Relaxed structures from a DFT study of Sb on Pt's site at the 1/2⟨110⟩ 60° dislocation in Pt (Fm-3m)

They can include metastable forms and reference structures, such as a clean host or a free molecule. Learned potentials proposed many of the starting structures, and made any amorphous part.

The defect in the dipole's cell (Pt629Sb), relaxed in PBEsol with the first 423 atoms held:
630
Lattice="42.2779 0 -0.6929 1.1936 27.1104 0.6847 0 0 8.3149" pbc="T T T"
Pt 19.886 1.14 -0.294
Pt 26.504 3.087 -0.287
Pt 40.86 10.074 -0.264
Pt 42.398 12.442 -0.335
Pt 14.929 1.365 -0.198
Pt 28.166 5.28 -0.194
Pt 23.306 5.441 -0.23
Pt 25.012 7.633 -0.173
Pt 39.349 7.726 -0.17
Pt 31.406 2.979 -0.138
Pt 41.211 3.319 -0.053
Pt 33.006 5.25 -0.098
Pt 37.839 5.403 -0.083
Pt 29.799 7.508 -0.136
Pt 34.577 7.553 -0.115
Pt 39.685 1.034 0.012
Pt 36.293 3.096 -0.031
Pt 6.497 8.136 0.16
Pt 19.104 19.406 0.208
Pt 3.283 10.302 0.276
Pt 1.832 7.935 0.397
Pt 19.376 26.111 0.375
Pt 3.902 3.552 0.641
Pt 0.425 5.613 0.55
Pt 2.385 1.282 0.67
Pt 5.384 5.79 0.67
Pt 7.409 1.505 0.841
Pt 42.799 23.824 0.782
Pt 22.359 1.022 1.047
Pt 17.409 1.259 1.143
Pt 24.053 3.176 1.091
Pt 40.049 12.33 1.115
Pt 41.607 14.702 1.062
Pt 12.444 1.446 1.191
Pt 19.124 3.394 1.151
Pt 9.064 3.68 1.159
Pt 30.59 5.237 1.244
Pt 25.738 5.352 1.16
Pt 20.866 5.542 1.173
Pt 15.929 5.752 1.247
Pt 27.405 7.556 1.227
Pt 22.625 7.728 1.214
Pt 41.734 7.829 1.162
Pt 38.498 9.97 1.181
Pt 33.849 3.011 1.324
Pt 14.135 3.605 1.255
Pt 35.419 5.313 1.308
Pt 40.266 5.507 1.277
Pt 10.762 5.854 1.346
Pt 32.19 7.507 1.269
Pt 36.963 7.631 1.253
Pt 17.899 7.949 1.26
Pt 13.284 8.148 1.343
Pt 24.306 9.941 1.27
Pt 19.616 10.17 1.302
Pt 37.2 0.908 1.405
Pt 42.171 1.156 1.377
Pt 38.747 3.204 1.353
Pt 8.763 8.133 1.436
Pt 14.958 10.408 1.369
Pt 21.236 12.392 1.36
Pt 16.558 12.638 1.411
Pt 2.049 26.11 1.411
Pt 7.009 26.345 1.436
Pt 10.299 10.499 1.458
Pt 11.866 12.784 1.473
Pt 18.149 14.861 1.467
Pt 13.451 15.044 1.499
Pt 8.742 15.061 1.545
Pt 19.773 17.083 1.526
Pt 15.062 17.283 1.539
Pt 10.327 17.362 1.539
Pt 7.154 19.589 1.536
Pt 3.893 21.74 1.505
Pt 8.726 21.892 1.52
Pt 5.439 24.047 1.453
Pt 5.625 10.413 1.583
Pt 7.17 12.741 1.56
Pt 4.032 14.919 1.631
Pt 5.595 17.263 1.58
Pt 2.381 19.417 1.591
Pt 16.719 19.502 1.596
Pt 11.931 19.631 1.558
Pt 13.566 21.857 1.617
Pt 10.327 24.161 1.561
Pt 4.186 8.041 1.68
Pt 0.937 10.184 1.742
Pt 2.468 12.557 1.679
Pt 0.869 17.07 1.684
Pt 18.426 21.693 1.653
Pt 20.14 23.853 1.695
Pt 15.229 24.049 1.711
Pt 21.849 25.993 1.715
Pt 11.971 26.372 1.709
Pt 16.908 26.219 1.792
Pt 2.878 5.714 1.933
Pt 1.406 3.435 2.005
Pt 4.893 1.414 2.082
Pt 41.839 25.987 2.124
Pt 6.46 3.672 2.175
Pt 42.273 19.314 2.337
Pt 42.398 12.442 2.437
Pt 19.886 1.14 2.478
Pt 9.943 1.492 2.474
Pt 26.504 3.087 2.484
Pt 21.594 3.28 2.498
Pt 23.306 5.441 2.541
Pt 40.859 10.074 2.507
Pt 14.929 1.365 2.573
Pt 31.406 2.979 2.634
Pt 16.637 3.508 2.587
Pt 28.166 5.28 2.577
Pt 18.411 5.65 2.59
Pt 8.079 5.824 2.644
Pt 29.799 7.508 2.636
Pt 25.012 7.633 2.599
Pt 39.349 7.726 2.602
Pt 20.252 7.835 2.617
Pt 36.293 3.096 2.741
Pt 41.211 3.319 2.719
Pt 11.615 3.668 2.662
Pt 33.006 5.25 2.674
Pt 37.839 5.403 2.688
Pt 13.394 5.828 2.683
Pt 34.577 7.553 2.657
Pt 15.576 8.061 2.684
Pt 21.955 10.049 2.667
Pt 17.285 10.295 2.717
Pt 39.685 1.034 2.783
Pt 11.017 8.177 2.773
Pt 12.629 10.482 2.798
Pt 18.898 12.518 2.77
Pt 14.214 12.732 2.826
Pt 2.986 23.939 2.84
Pt 4.534 26.236 2.789
Pt 6.497 8.136 2.932
Pt 7.97 10.47 2.898
Pt 9.519 12.784 2.899
Pt 15.803 14.967 2.87
Pt 11.096 15.078 2.904
Pt 17.423 17.193 2.923
Pt 7.96 17.331 2.938
Pt 12.695 17.344 2.923
Pt 4.767 19.512 2.939
Pt 9.541 19.634 2.925
Pt 1.466 21.637 2.916
Pt 6.312 21.83 2.886
Pt 11.142 21.902 2.95
Pt 7.883 24.131 2.87
Pt 9.486 26.403 2.935
Pt 3.283 10.302 3.048
Pt 4.817 12.664 3.001
Pt 6.387 15.004 2.968
Pt 3.231 17.173 3.01
Pt 19.104 19.406 2.98
Pt 14.325 19.58 2.967
Pt 15.994 21.783 3.035
Pt 12.779 24.121 3.044
Pt 1.679 14.814 3.077
Pt 17.681 23.958 3.103
Pt 19.376 26.111 3.147
Pt 1.832 7.935 3.169
Pt 14.443 26.308 3.173
Pt 0.425 5.613 3.322
Pt 2.385 1.282 3.441
Pt 3.902 3.552 3.412
Pt 5.385 5.79 3.442
Pt 7.409 1.505 3.613
Pt 42.799 23.824 3.553
Pt 22.359 1.022 3.818
Pt 41.607 14.702 3.833
Pt 17.409 1.259 3.915
Pt 24.053 3.176 3.863
Pt 19.124 3.394 3.923
Pt 9.064 3.68 3.931
Pt 25.738 5.352 3.931
Pt 20.866 5.543 3.944
Pt 41.734 7.829 3.933
Pt 40.049 12.33 3.886
Pt 12.444 1.446 3.963
Pt 14.135 3.605 4.027
Pt 30.59 5.237 4.016
Pt 40.266 5.507 4.048
Pt 15.929 5.752 4.018
Pt 32.19 7.507 4.04
Pt 27.405 7.556 3.998
Pt 36.963 7.631 4.025
Pt 22.625 7.728 3.986
Pt 17.9 7.949 4.032
Pt 24.306 9.941 4.042
Pt 38.498 9.97 3.953
Pt 42.171 1.156 4.149
Pt 33.849 3.011 4.096
Pt 38.747 3.204 4.125
Pt 35.419 5.313 4.079
Pt 10.763 5.854 4.118
Pt 13.284 8.148 4.114
Pt 19.616 10.17 4.074
Pt 14.958 10.408 4.14
Pt 21.236 12.392 4.132
Pt 37.2 0.908 4.177
Pt 8.763 8.133 4.208
Pt 10.299 10.499 4.23
Pt 16.558 12.638 4.183
Pt 11.866 12.784 4.245
Pt 18.149 14.861 4.239
Pt 5.439 24.047 4.225
Pt 2.049 26.11 4.182
Pt 7.009 26.345 4.208
Pt 7.17 12.741 4.331
Pt 13.451 15.044 4.271
Pt 8.742 15.061 4.316
Pt 19.773 17.083 4.298
Pt 15.062 17.283 4.311
Pt 10.327 17.362 4.311
Pt 7.153 19.589 4.308
Pt 11.931 19.631 4.33
Pt 3.893 21.74 4.277
Pt 8.726 21.892 4.292
Pt 10.327 24.161 4.332
Pt 5.625 10.413 4.355
Pt 2.468 12.557 4.45
Pt 4.032 14.919 4.403
Pt 5.595 17.263 4.352
Pt 2.381 19.417 4.362
Pt 16.719 19.502 4.367
Pt 18.426 21.693 4.425
Pt 13.566 21.857 4.389
Pt 4.186 8.041 4.452
Pt 0.937 10.184 4.514
Pt 0.869 17.07 4.456
Pt 20.14 23.853 4.467
Pt 15.229 24.049 4.482
Pt 21.849 25.992 4.487
Pt 11.971 26.372 4.48
Pt 16.908 26.219 4.564
Pt 2.878 5.714 4.705
Pt 1.406 3.435 4.777
Pt 4.894 1.414 4.854
Pt 6.46 3.672 4.947
Pt 41.839 25.987 4.895
Pt 42.273 19.314 5.109
Pt 19.886 1.14 5.25
Pt 9.943 1.492 5.246
Pt 42.398 12.442 5.208
Pt 14.929 1.365 5.345
Pt 26.504 3.087 5.256
Pt 21.594 3.28 5.27
Pt 28.166 5.28 5.349
Pt 23.306 5.441 5.313
Pt 40.859 10.074 5.279
Pt 31.406 2.979 5.406
Pt 16.638 3.508 5.359
Pt 11.615 3.668 5.433
Pt 33.006 5.25 5.445
Pt 18.412 5.65 5.362
Pt 8.079 5.824 5.416
Pt 29.799 7.508 5.408
Pt 25.012 7.633 5.37
Pt 34.577 7.553 5.428
Pt 39.349 7.726 5.373
Pt 20.252 7.835 5.389
Pt 21.955 10.049 5.439
Pt 36.293 3.096 5.513
Pt 41.211 3.319 5.491
Pt 37.839 5.403 5.46
Pt 13.394 5.828 5.455
Pt 15.576 8.061 5.456
Pt 11.017 8.177 5.545
Pt 17.285 10.295 5.489
Pt 18.898 12.518 5.542
Pt 39.685 1.034 5.555
Pt 12.629 10.482 5.569
Pt 14.214 12.732 5.597
Pt 15.803 14.967 5.641
Pt 2.986 23.939 5.612
Pt 7.883 24.131 5.642
Pt 4.534 26.236 5.56
Pt 6.497 8.136 5.703
Pt 7.97 10.47 5.67
Pt 9.519 12.784 5.67
Pt 6.387 15.004 5.739
Pt 11.096 15.078 5.675
Pt 17.423 17.193 5.695
Pt 7.96 17.331 5.71
Pt 12.695 17.344 5.695
Pt 4.767 19.512 5.711
Pt 9.541 19.634 5.697
Pt 14.325 19.58 5.739
Pt 1.465 21.637 5.688
Pt 6.312 21.83 5.658
Pt 11.142 21.902 5.722
Pt 9.486 26.403 5.706
Pt 3.283 10.302 5.819
Pt 4.817 12.664 5.772
Pt 1.679 14.814 5.848
Pt 3.231 17.173 5.782
Pt 19.104 19.406 5.751
Pt 15.994 21.783 5.807
Pt 12.779 24.121 5.815
Pt 1.832 7.935 5.94
Pt 17.68 23.958 5.875
Pt 19.376 26.111 5.919
Pt 14.443 26.308 5.944
Pt 0.425 5.613 6.093
Pt 2.385 1.282 6.213
Pt 3.902 3.552 6.184
Pt 5.385 5.79 6.213
Pt 42.799 23.824 6.325
Pt 7.409 1.505 6.384
Pt 22.359 1.022 6.59
Pt 24.053 3.176 6.634
Pt 41.607 14.702 6.605
Pt 17.409 1.259 6.687
Pt 12.444 1.446 6.735
Pt 19.124 3.394 6.695
Pt 9.064 3.68 6.702
Pt 25.738 5.352 6.703
Pt 20.866 5.543 6.716
Pt 41.734 7.829 6.705
Pt 38.498 9.97 6.725
Pt 40.049 12.33 6.658
Pt 14.135 3.605 6.798
Pt 30.59 5.237 6.788
Pt 40.266 5.507 6.82
Pt 15.929 5.752 6.79
Pt 32.19 7.507 6.812
Pt 27.405 7.556 6.77
Pt 36.963 7.631 6.797
Pt 22.625 7.728 6.758
Pt 17.9 7.949 6.803
Pt 24.306 9.941 6.814
Pt 19.616 10.17 6.846
Pt 37.2 0.908 6.948
Pt 42.171 1.156 6.921
Pt 33.849 3.011 6.867
Pt 38.747 3.204 6.897
Pt 35.419 5.313 6.851
Pt 10.762 5.854 6.889
Pt 13.284 8.148 6.886
Pt 14.958 10.408 6.912
Pt 21.236 12.392 6.904
Pt 8.763 8.133 6.98
Pt 10.299 10.499 7.002
Pt 16.558 12.638 6.954
Pt 11.866 12.784 7.017
Pt 18.149 14.861 7.011
Pt 13.451 15.044 7.042
Pt 3.893 21.74 7.048
Pt 5.439 24.047 6.996
Pt 2.049 26.11 6.954
Pt 7.009 26.345 6.979
Pt 5.625 10.413 7.126
Pt 7.17 12.741 7.103
Pt 8.742 15.061 7.088
Pt 19.773 17.083 7.07
Pt 5.595 17.263 7.123
Pt 15.062 17.283 7.083
Pt 10.327 17.362 7.083
Pt 2.381 19.417 7.134
Pt 16.719 19.502 7.139
Pt 7.153 19.589 7.08
Pt 11.931 19.631 7.101
Pt 8.726 21.892 7.063
Pt 10.327 24.161 7.104
Pt 4.186 8.041 7.224
Pt 2.468 12.557 7.222
Pt 4.032 14.919 7.174
Pt 0.869 17.07 7.227
Pt 18.426 21.693 7.196
Pt 13.566 21.857 7.16
Pt 20.14 23.853 7.239
Pt 0.937 10.184 7.286
Pt 15.229 24.049 7.254
Pt 21.849 25.992 7.259
Pt 16.908 26.219 7.336
Pt 11.971 26.372 7.252
Pt 1.406 3.435 7.549
Pt 2.878 5.714 7.477
Pt 4.893 1.414 7.625
Pt 6.46 3.672 7.718
Pt 41.839 25.987 7.667
Pt 42.273 19.314 7.88
Pt 9.943 1.492 8.018
Pt 21.594 3.28 8.042
Pt 16.637 3.508 8.131
Pt 18.411 5.65 8.134
Pt 11.615 3.668 8.205
Pt 8.079 5.824 8.187
Pt 13.393 5.828 8.227
Pt 20.252 7.835 8.16
Pt 15.576 8.061 8.227
Pt 21.955 10.049 8.211
Pt 11.017 8.177 8.317
Pt 17.285 10.295 8.261
Pt 12.629 10.482 8.341
Pt 18.898 12.518 8.314
Pt 4.533 26.236 8.332
Pt 7.97 10.47 8.442
Pt 14.214 12.732 8.369
Pt 9.519 12.784 8.442
Pt 15.803 14.967 8.413
Pt 11.096 15.078 8.447
Pt 6.312 21.83 8.429
Pt 2.986 23.939 8.384
Pt 7.883 24.131 8.414
Pt 4.817 12.664 8.544
Pt 6.387 15.004 8.511
Pt 17.423 17.193 8.467
Pt 7.96 17.331 8.482
Pt 12.695 17.344 8.467
Pt 4.767 19.512 8.483
Pt 9.541 19.634 8.468
Pt 14.325 19.58 8.511
Pt 1.465 21.637 8.46
Pt 11.142 21.902 8.493
Pt 9.485 26.403 8.478
Pt 1.679 14.814 8.62
Pt 3.231 17.173 8.554
Pt 15.994 21.783 8.578
Pt 17.68 23.958 8.647
Pt 12.779 24.121 8.587
Pt 14.443 26.308 8.716
Pt 24.825 0.916 -0.365
Pt 29.765 0.767 -0.273
Pt 39.259 14.588 -0.26
Pt 36.135 9.879 -0.161
Pt 37.697 12.226 -0.212
Pt 26.668 9.848 -0.117
Pt 31.403 9.777 -0.119
Pt 28.278 12.09 -0.079
Pt 32.987 12.078 -0.128
Pt 29.863 14.356 -0.056
Pt 34.558 14.399 -0.142
Pt 34.729 0.803 -0.012
Pt 23.576 12.269 -0.046
Pt 25.166 14.489 0.008
Pt 31.424 16.652 -0.046
Pt 32.936 19.005 -0.011
Pt 20.489 14.739 0.06
Pt 26.757 16.718 0.055
Pt 22.106 16.96 0.119
Pt 28.4 18.99 0.102
Pt 31.062 21.312 0.109
Pt 23.808 19.182 0.168
Pt 25.808 21.382 0.19
Pt 27.607 23.539 0.184
Pt 29.296 25.695 0.246
Pt 20.867 21.594 0.252
Pt 32.709 23.485 0.302
Pt 22.614 23.74 0.272
Pt 24.327 25.875 0.281
Pt 34.342 25.653 0.594
Pt 36.347 21.35 0.751
Pt 37.837 23.591 0.779
Pt 39.353 25.863 0.752
Pt 41.307 21.53 0.869
Pt 27.291 0.829 1.031
Pt 39.897 19.208 1.016
Pt 38.445 16.843 1.139
Pt 28.955 3.017 1.155
Pt 35.343 12.135 1.222
Pt 36.91 14.48 1.189
Pt 32.249 0.743 1.267
Pt 29.034 9.793 1.27
Pt 33.77 9.807 1.252
Pt 30.633 12.058 1.286
Pt 25.925 12.165 1.322
Pt 32.212 14.34 1.292
Pt 33.756 16.662 1.289
Pt 35.226 19.003 1.251
Pt 27.513 14.401 1.364
Pt 22.827 14.611 1.421
Pt 29.09 16.651 1.398
Pt 24.431 16.832 1.477
Pt 30.666 18.966 1.451
Pt 26.109 19.069 1.53
Pt 28.375 21.316 1.525
Pt 21.467 19.3 1.58
Pt 33.68 21.321 1.607
Pt 23.323 21.486 1.609
Pt 30.125 23.486 1.555
Pt 25.101 23.626 1.613
Pt 26.806 25.772 1.629
Pt 31.796 25.653 1.746
Pt 35.287 23.481 2.026
Pt 36.847 25.734 2.112
Pt 40.328 23.708 2.186
Pt 38.856 21.43 2.255
Pt 24.825 0.916 2.406
Pt 40.792 16.96 2.447
Pt 29.763 0.768 2.499
Pt 39.26 14.588 2.512
Pt 37.547 19.102 2.495
Pt 36.135 9.878 2.612
Pt 32.99 12.062 2.645
Pt 37.697 12.225 2.56
Pt 34.561 14.392 2.629
Pt 36.103 16.729 2.604
Pt 31.401 9.773 2.653
Pt 26.667 9.852 2.654
Pt 28.278 12.093 2.692
Pt 23.578 12.27 2.725
Pt 29.864 14.349 2.715
Pt 31.428 16.628 2.729
Pt 34.726 0.801 2.759
Pt 25.167 14.493 2.78
Pt 20.489 14.738 2.832
Pt 26.758 16.723 2.827
Pt 32.945 19 2.756
Pt 22.105 16.958 2.891
Pt 28.402 18.989 2.864
Pt 23.802 19.184 2.943
Pt 31.02 21.297 2.852
Pt 25.815 21.384 2.958
Pt 20.867 21.594 3.023
Pt 27.603 23.532 2.951
Pt 22.612 23.74 3.044
Pt 29.288 25.699 3.022
Pt 32.687 23.47 3.078
Pt 24.326 25.874 3.053
Pt 34.331 25.646 3.363
Pt 36.362 21.352 3.523
Pt 37.84 23.594 3.549
Pt 39.353 25.864 3.522
Pt 41.308 21.529 3.64
Pt 27.291 0.83 3.803
Pt 39.896 19.208 3.788
Pt 28.954 3.018 3.927
Pt 38.445 16.842 3.912
Pt 32.25 0.743 4.038
Pt 29.034 9.793 4.041
Pt 33.77 9.806 4.026
Pt 35.343 12.135 3.995
Pt 36.91 14.48 3.961
Pt 35.234 19.002 4.009
Pt 30.633 12.056 4.058
Pt 25.925 12.165 4.093
Pt 32.215 14.336 4.053
Pt 27.513 14.402 4.136
Pt 33.76 16.665 4.058
Pt 22.827 14.611 4.193
Pt 29.091 16.653 4.166
Pt 24.433 16.834 4.25
Pt 30.676 18.959 4.178
Pt 26.124 19.07 4.293
Pt 28.379 21.316 4.295
Pt 30.123 23.483 4.326
Pt 21.468 19.3 4.351
Pt 33.722 21.324 4.366
Pt 23.325 21.487 4.381
Pt 25.102 23.626 4.383
Pt 26.806 25.773 4.402
Pt 31.798 25.653 4.516
Pt 35.303 23.49 4.796
Pt 36.854 25.738 4.882
Pt 38.859 21.427 5.028
Pt 40.33 23.707 4.957
Pt 24.826 0.916 5.178
Pt 40.791 16.959 5.218
Pt 29.765 0.768 5.27
Pt 37.697 12.225 5.332
Pt 39.26 14.588 5.284
Pt 37.542 19.101 5.27
Pt 26.667 9.85 5.424
Pt 31.403 9.776 5.425
Pt 36.135 9.879 5.384
Pt 32.988 12.076 5.418
Pt 34.558 14.399 5.4
Pt 36.103 16.731 5.376
Pt 34.731 0.805 5.531
Pt 28.278 12.091 5.463
Pt 23.576 12.268 5.496
Pt 29.864 14.353 5.486
Pt 31.43 16.635 5.495
Pt 32.946 19.001 5.519
Pt 25.165 14.487 5.551
Pt 20.489 14.739 5.603
Pt 26.759 16.717 5.599
Pt 28.422 18.992 5.643
Pt 31.115 21.312 5.583
Pt 22.106 16.96 5.663
Pt 23.811 19.183 5.714
Pt 25.811 21.384 5.726
Pt 27.608 23.54 5.718
Pt 20.867 21.594 5.795
Pt 22.615 23.74 5.816
Pt 29.298 25.694 5.796
Pt 24.327 25.875 5.825
Pt 32.721 23.49 5.852
Pt 34.347 25.658 6.136
Pt 36.358 21.349 6.295
Pt 37.843 23.592 6.321
Pt 39.356 25.863 6.294
Pt 41.308 21.529 6.413
Pt 27.292 0.83 6.574
Pt 39.897 19.208 6.56
Pt 28.954 3.017 6.699
Pt 36.909 14.481 6.733
Pt 38.444 16.843 6.684
Pt 32.252 0.744 6.81
Pt 29.034 9.793 6.813
Pt 33.77 9.81 6.797
Pt 30.632 12.061 6.83
Pt 35.342 12.138 6.766
Pt 32.209 14.357 6.832
Pt 33.761 16.67 6.831
Pt 35.224 19.004 6.788
Pt 25.922 12.155 6.865
Pt 27.506 14.384 6.907
Pt 29.087 16.645 6.939
Pt 22.827 14.611 6.964
Pt 24.433 16.832 7.02
Sb 30.669 19.05 6.971
Pt 26.123 19.068 7.065
Pt 21.468 19.3 7.123
Pt 28.321 21.339 7.072
Pt 33.7 21.326 7.146
Pt 30.139 23.467 7.092
Pt 23.325 21.486 7.152
Pt 25.106 23.626 7.156
Pt 26.808 25.773 7.173
Pt 31.802 25.654 7.288
Pt 35.302 23.487 7.568
Pt 40.329 23.707 7.73
Pt 36.856 25.737 7.655
Pt 38.856 21.427 7.8
Pt 40.792 16.959 7.99
Pt 37.539 19.104 8.04
Pt 36.102 16.732 8.149
